compound; system; theory; remark; result
bare monoclinic HfO2(001); ordered monolayer of the thiol C11H25NS (R-SH → RS* + H*, R = 11-aminoundecyl, H* on a surface anion), 3.79 molecules per nm², 1 per cell; rev-vdW-DF2; "this kind of calculation missed its lab check; such tilts were far too large"; tail tilt angle θ from the surface normal 50 deg
amorphous indium gallium zinc oxide with an atomic ratio of In:Ga:Zn = 1:1:2; "O atom (of a hydroxyl; neighbours Zn at 1.90 Å (which has 4 O), Zn at 2.06 Å (4 O), In at 2.32 Å (6 O); H at 1.008 Å; 1.01 Å from the defect) at interstitial H (charge +1; as a hydroxyl; nearest metals Zn at 2.4 Å, Zn at 2.6 Å, Zn at 2.8 Å, Ga at 2.9 Å and In at 3.0 Å)"; r2SCAN with a full core hole; "such values missed their lab check; a learned potential made the glass; includes a lasting rearrangement of the glass"; "change in oxygen K-edge X-ray absorption onset energy from that of the same atom without the defect 2.20 eV; shift in the center of gravity of the O K-edge absorption relative to the same atom without the defect 1.04 eV"
reaction AlH3(N(CH3)3)* → AlH2(N(CH3)3)* + H* on Al-terminated RuAl(100) precovered with 2.5 Me-amd per nm²; 1.61 nm² cell, Me-amd: N,N'-dimethylacetamidinate; harmonic transition-state theory on r2SCAN+rVV10//rev-vdW-DF2; "the same calculation in rev-vdW-DF2 missed its lab check on clean surfaces' barriers; may be too fast, as any rise to the separated fragments isn't counted"; "log10 of the forward rate constant in s⁻¹ at 200 °C 4.1; log10 of the forward rate constant in s⁻¹ at 300 °C 5.6; log10 of the forward rate constant in s⁻¹ at 400 °C 6.8"
amorphous gallium zinc oxide with an atomic Ga:Zn ratio of 1:5; "Zn atom (bonded to 4 O; 3.15 Å from the defect) at an O vacancy holding one H (charge +1; as H on metal; the missing O was bonded to 5 Zn; nearest metals Zn at 2.1 Å, Zn at 2.1 Å, Zn at 2.4 Å, Zn at 2.4 Å and Zn at 2.8 Å)"; HSE06 on r2SCAN geometries; "such values missed their lab check; a learned potential made the glass"; C_Q (e²qQ/h) of ⁶⁷Zn 18.3 MHz